Simulation summary

Q: What does transition-state theory on rev-vdW-DF2//r²SCAN+rVV10 (no better than guessing on published processes) give for the initial uptake of bis(diethylamino)silane after the inhibitor (dimethylamino)trimethylsilane (100 Pa; a layer with a one-molecule gap in each cell wherever it stays) on bare W(110) vs. amorphous Si3N4 (4.3 nm⁻² NH2, 4.3 nm⁻² NH) (at 10 Pa precursor) (remark: this method missed its lab check on sticking probabilities; first steps on ideal surfaces, not a film's selectivity; one patch of a glass that a learned potential made; the slab has a lower form; this approach missed its lab check on selectivity; uptake on W(110) may be too high)?
A: The log10[uptake rate on W(110) / uptake rate on Si3N4] at 150 °C is 13.5, the log10[uptake rate on W(110) / uptake rate on Si3N4] at 250 °C is 12.4 and the log10[uptake rate on W(110) / uptake rate on Si3N4] at 350 °C is 11.6.